Computed values

Crystal, Case, Functional, Remark, Harmonic vibrational frequency (intensity-weighted average) [1/cm], Anharmonic wavenumber ν̃_anh (Morse approximation) [1/cm], Harmonic band position after H → D exchange [1/cm]
a-Si3N4 with 4.3 NH2 sites/nm² and 4.3 NH sites/nm², "band of the antisymmetric N-H stretch of NH2 bonded to Si (the lower in wavenumber of 2 such; 2 modes per cell), 1.2 nm² supercell", r2SCAN+rVV10, "such values missed their lab check in r2SCAN+rVV10; one small patch, and a learned potential made the glass", 3564, 3407, 2624